reaction Ta((CH3)3CN)(N(CH3)2)2(NH)* → Ta((CH3)3CN)(N(CH3)2)2N* + H* on N-terminated ε-TaN(10-11); harmonic transition-state theory on optB88-vdW//rev-vdW-DF2 (remark: the same calculation in rev-vdW-DF2 missed its lab check on barriers); log10(k_f/s⁻¹) at 200 °C: 3.7; log10(k_f/s⁻¹) at 300 °C: 5.2; log10(k_f/s⁻¹) at 400 °C: 6.2; lg(k_rev/s⁻¹) at 300 °C, site-normalised, unit coverages: -4.9
Ni(CO)2 adsorbate on NiSi2(111), Si-terminated; r²SCAN+rVV10//rev-vdW-DF2 (remark: the same calculation in rev-vdW-DF2 missed its lab check); energy of formation from Ni(s), CH4(g), H2O(g) and H2(g): 3.52 eV
low-density amorphous structure of InGaZnO4 at 4.75 grams per cubic centimetre, O atom (bonded to 1 Ga and 2 Zn at 1.83 to 1.92 Å), defect-free, quenched sample 2; r²SCAN with semicore states (remark: such values missed their lab check; a learned potential made the glass); C_Q(¹⁷O): 5.04 MHz
monoclinic zirconium(IV) oxide (space group P21/c, #14), Cu substitutional on Zr, charge 0, spin 1/2, about C1 symmetry, nucleus: Zr with 7 O at 2.08 to 2.18 Å, 2.08 Å from the atom with the most spin; DD-PBE0 on HSE06 geometries (remark: hardly checked against measurements for such a metal; the isotropic part lacks core polarization); b(⁹¹Zr) (axial hf coupling, A∥ = a + 2b): -0.46 MHz
Ge (space group Fd-3m), in tension along [211], other stresses relaxed; GGA-PBEsol; true tensile stress at 15% strain: 12.4 GPa; true tensile stress at 17.5% strain: 13.0 GPa; true tensile stress at 20% strain: 13.2 GPa; true tensile stress at 22.5% strain: 13.0 GPa; true tensile stress at 25% strain: 12.7 GPa
gas-phase dissociative electron attachment e⁻ + Sc(MeCp)3 → Sc(MeCp)2 + MeCp⁻; B2GP-PLYP-D3(BJ)//ωB97X-D3(BJ) (remark: not checked against measurements); thermodynamic energy threshold E_thr at 0 K: 1.66 eV
supported Pt_5 cluster on bare TiN(100), lowest heaped or upright form; r²SCAN+rVV10; minimum Pt-Pt interatomic distance in the cluster: 2.50 Å; minimum distance to surface N atoms: 1.98 Å; Bader net charge on the supported cluster (positive = electron-deficient): -1.81 e; net spin magnetisation of the cluster by Hirshfeld partitioning: 0.0 μB; adhesion energy relative to the free cluster frozen in its supported geometry (positive = bound): 11.20 eV
AlCu (space group C2/m, #12), off-center F on the Al site, the 4i Al site whose nearest neighbor is Cu at 2.43 Å, cell with β = 125°; r²SCAN + defect scattering theory (remark: not checked against measurements); isotropic average of the dilute-limit defect resistivity per at.%: 20.9 μΩ cm per at.%; dρ_0,a/dc (c → 0): 26.1 μΩ cm per at.%; b-axis residual resistivity per atomic percent in the dilute limit: 16.6 μΩ cm per at.%; c-axis residual resistivity per atomic percent in the dilute limit: 19.2 μΩ cm per at.%